Task: estimate the MACE-MPA-0 (machine-learned potential) result for Ga incorporated on the Sn sublattice in ordered Sn0.1Si0.9 (I-4) (site fraction 1/4).
Answer: substitution energy -0.10 eV

Task: estimate the hybrid DFT (HSE06) result for Au substituting for Cu in HfCuSn (P31m) (1 in 9).
Answer: substitution energy 0.02 eV

Task: estimate the PET-OMat-S (machine-learned potential) result for Al incorporated on the Ge sublattice (3-fold site) in ZrGe2N4 (R3m) (site fraction 1/8).
Answer: substitution energy -1.37 eV

Q: What does optB88-vdW give for Li substituting for Na in NaLa2RuO6 (P21/c) (1 in 4) (remark: not the ground state; doubtful: it includes the strain energy of another functional's geometry)?
A: The substitution energy is -0.60 eV.